Calculated properties

K2N2F (C2/m, #12) by hybrid DFT (HSE06) => calculated E_gap 1.3 eV
SrCo2GeAs (I4mm) by r2SCAN with spin–orbit coupling => magnetic anisotropy energy density 0.47 MJ/m³, E_MCA 0.13 meV per magnetic atom
BaSrAu (I4mm) by r2SCAN+rVV10 => Drude plasma energy ħΩ_p 3.28 eV, rms Fermi velocity ⟨v_F²⟩^(1/2) 4.76 ×10⁵ m/s, electrical resistivity times electron MFP 23.1 ×10⁻¹⁶ Ω m², lowest plasma frequency ωp 2.97 eV, maximum plasma frequency 3.42 eV, ρ0λ along the best axis 19.9 ×10⁻¹⁶ Ω m²
MoGe2 (Pnma), holes by r2SCAN with spin–orbit coupling (remark: The undoped crystal's own electrons and holes change the coefficient by 10 μV/K or more up to 10²¹ per cm³ at 300 K, up to 10²¹ at 600 K and up to 10²¹ at 900 K, and the second set's often at heavier doping and lower temperature too. Those values, of which some even have their sign reversed, hang on the overlap, and on giving electrons and holes the same relaxation time) => thermoelectric power at 900 K and a carrier density of 1e+20 cm⁻³ -1 μV/K
Na3Cu3As2 (R-3m) by r2SCAN shifted to the HSE06 gap => photon energy hν at the 10 per micron onset of direct absorption 1.80 eV, α_dir(589 nm) 41 per μm
Au2ZnGa2 (P63/mmc, #194), 197Au Mössbauer effect by DFT (r2SCAN) => quadrupolar splitting for Au -2.51 mm/s, principal component of the electric field gradient at the gold site -23.6 ×10²¹ V/m², electric field gradient asymmetry η at the gold nucleus 0.00
tetragonal AgGaS2 (101) covered by tetragonal ZnSiAs2 (101) by r2SCAN+rVV10 => dipole at the interface -0.31 eV
rhombohedral Bi2GeTe4 (0001)/cubic ZrO2 (111) interface by r2SCAN+rVV10 with HSE06 band edges (remark: this method missed its lab check) => conduction-band edge of Bi2GeTe4 above that of ZrO2 -1.90 eV
Mg2CdPuO6 (R3) by DFT (r2SCAN) => unsigned on-site spin magnetic moment (Pu, w/ SOC) 0.00 Bohr magnetons, net spin magnetisation including spin-orbit coupling 0.00 μB per formula unit
MnPd4Pt (Cmmm, #65) by r2SCAN with spin–orbit coupling => magnetic anisotropy energy density 3.98 MJ/m³, E_MCA 2.2 meV per magnetic atom, magnetocrystalline anisotropy field μ₀H_A 13 T, magnetic hardness parameter √(K/(μ₀M_s²)) 2.96, theoretical maximum energy product 114 kJ/m³
tetragonal TiSb2 (110) covered by tetragonal TaO2 (100) by r2SCAN+rVV10 (remark: the work of separation and contact potential missed their lab checks) => contact potential difference Φ(TaO2) − Φ(TiSb2) -0.08 eV
Cs2HgPuCl6 (Pmmn, #59) by r2SCAN+rVV10 => absolute value of eQV_zz/h at the mercury nucleus 40.4 MHz, highest-frequency Hg NQR line 22.2 MHz
LaAuSb2 (P4/nmm) by AM05 => elastic constant C11 122 GPa, elastic constant C12 52.2 GPa, elastic constant C13 55.5 GPa, elastic constant C33 90.2 GPa, elastic constant C66 47.5 GPa
Sc2(SeO3)2(SeO4) (P21/c), at 300 K by DFT (r2SCAN) => heat-carrier mean free path (median) 5.5 nm, median phonon scattering time for heat-carrying modes 2.3 ps
taaffeite (Mg3BeAl8O16) by DFT (r2SCAN) => max. electro-optic FOM (n³r) 0.59 pm/V
Sr2NbN3 (C2/c, #15), point defect Nb_i by r2SCAN with HSE06 band edges => donor level (+1/0) above Ev 2.38 eV, donor level (+1/0) below Ec 0.98 eV, acceptor level (0/-1) above Ev 2.70 eV, acceptor level (0/-1) below Ec 0.66 eV
Cu2TiTe3 (C2/m), interstitial Cu by hybrid DFT (HSE06) => donor level (+1/0) above Ev 0.03 eV, donor level (+1/0) below Ec 0.37 eV, acceptor level (0/-1) above Ev 0.23 eV, acceptor level (0/-1) below Ec 0.17 eV
alpha-quartz GeO2, Y_Ge–Y_Ge by hybrid DFT (HSE06) (remark: Y_Ge–Y_Ge(-2) is lower with its parts further apart; Y_Ge–Y_Ge(-2) may not be converged; Y_Ge can rearrange into a lower defect) => complex binding energy (Y_Ge (q = -1) + Y_Ge (q = -1) -> (Y_Ge-Y_Ge) (q = -2), energy released on pairing) -0.30 eV
Mg5IrAu2 (Pbam) by DFT (r2SCAN) => absolute value of eQV_zz/h at the gold nucleus 268 MHz, highest-frequency Au NQR line 134 MHz
BaCaFe4O8 (P-31m) by r2SCAN with spin–orbit coupling => Fe orbital moment for magnetization along the c axis 0.015 Bohr magnetons, Fe orbital magnetic moment (spin quantization axis along [1 −1 0]) 0.017 Bohr magnetons
TlV5Se8 (Cm, #8) by r2SCAN with spin–orbit coupling => magnetic anisotropy energy density 0.023 MJ/m³, E_MCA 0.0084 meV per magnetic atom
La2NiPt (P21/m, #11) by DFT (r2SCAN) => principal component of the electric field gradient at the platinum site 16.9 ×10²¹ V/m², electric field gradient asymmetry η at the platinum nucleus 0.58
La2CrSi2 (C2/m, #12) by r2SCAN with spin–orbit coupling => mL(Cr) with the spin axis along [1 0 −0.30] -0.026 Bohr magnetons
In0.4375Al0.3125Ga0.25P/Al0.3125In0.6875P, coherently strained to (001)-oriented GaAs by HSE06 with spin–orbit coupling => conduction-band edge of Al0.3125In0.6875P above that of In0.4375Al0.3125Ga0.25P -0.023 eV